When a capacitor at V = 0 (film: wurtzite Ga₀.₆₇Sc₀.₃₃N (0001), both electrodes: TaC (111) with C termination) (ferroelectric: 8 cation layers, single domain, ordering: zigzag minority-cation chains, electrodes: rock-salt TaC strained to the ferroelectric, interfaces: abrupt) is calculated with r2SCAN+rVV10 (remark: this method missed its lab check; includes any change in the interface's bonding), the switching-induced shift of the electron injection barrier (P away from minus toward the electrode) is -0.33 eV and the screening length λ_eff is -0.012 angstrom.

When the band of the antisymmetric deformation of CH3 bonded to three Ru (2 modes per cell) at the reacting site before the step Me* → CH2* + H* (earlier: Me is adsorbed alone) on clean Ru(0001) (1.0 nm² supercell) is calculated with GGA-PBEsol (remark: such values missed their lab check in r2SCAN+rVV10), the intensity-weighted band centre (harmonic) is 1223 cm⁻¹.